DFT results

- GaInO$_{3}$(0001) surface in R-3, No. 148, film thickness 9.4 Å: GGA-PBEsol electron affinity 4.51 eV
- HfAgRbTe$_{3}$(0 1 0) surface in P2$_{1}$/m, No. 11, film thickness 4.2 Å: GGA-PBE electron affinity 3.72 eV
- BiMnSbTe$_{4}$ in R3m, No. 160, two-dimensional (2D) nanosheet, 1L: DFT-LDA (remark: doubtful) electron affinity 4.14 eV
- wurtzite ZnTe in P63mc, (10-10) surface, 3.7 Å film: GGA-PBEsol electron affinity 3.15 eV [experiment: ZnTe (zincblende, F-43m): electron affinity = 3.53 eV (300 K)]
- caesium triiodide(0 0 1) surface in Pnma, No. 62, film thickness 5.2 Å: r²SCAN electron affinity 3.92 eV
- CaCl2 in Fm-3m, (111) surface, 7.6 Å film: GGA-PBE electron affinity 2.25 eV
- BiSbSe$_{2}$Te, two-dimensional (2D) nanosheet: DFT-LDA electron affinity 5.14 eV
- hafnium titanate(0 1 0) surface in P2$_{1}$2$_{1}$2, No. 18, film thickness 5.1 Å: TPSS electron affinity 3.59 eV
- CdCl2-type cobaltous chloride, two-dimensional (2D) nanosheet, N = 4 layers: rev-vdW-DF2 electron affinity 6.28 eV
- zinc monoselenide, thin film exposing the (110) face, thickness of about 12 Å, with substitution of the outermost Se by Te: PBE+D3(BJ) electron affinity 3.59 eV
- stishovite (SiO2) in P42/mnm, (001) surface, 6.7 Å film: GGA-PBEsol electron affinity 4.48 eV [experiment: SiO2 (amorphous): electron affinity = 0.9 eV (298 K)]
- Ga3AlN2P2 in Cm, (010) surface, 7.0 Å film: r²SCAN electron affinity 3.61 eV
- rock-salt cadmium monosulfide(1 1 0) surface in Fm-3m, No. 225, film thickness 17.2 Å: r²SCAN electron affinity 4.81 eV [experiment: CdS (P63mc): electron affinity = 4.5 eV (approximate value)]
- HfSSe, two-dimensional (2D) nanosheet: DFT-LDA electron affinity 5.44 eV
- gallium orthotantalate(1 1 0) surface in I4$_{1}$/amd, No. 141, film thickness 4.5 Å: optB88-vdW electron affinity 5.66 eV
- ditantalum pentoxide(0 1 0) surface in Cmmm, No. 65, film thickness 6.6 Å: r²SCAN electron affinity 3.50 eV [experiment: Ta2O5 (phase not stated): electron affinity = 3.3 eV]